Calculated properties

* bare monoclinic ZrO2(-111), surface Zr atom (bonded to 6 O and H, and to N of the adsorbate; 1.3 Å below the adsorbate-free surface's top heavy atom) beside the adsorbed product of the step SiMe3(NMe2) → SiMe3* + NMe2*, coverage 0.75 per nm²: r2SCAN on r2SCAN+rVV10 geometries (remark: the product may have lower forms) Bader charge on Zr in the ground state 2.60 e, q_Bader(Zr) with the core hole (hole charge included) 2.61 e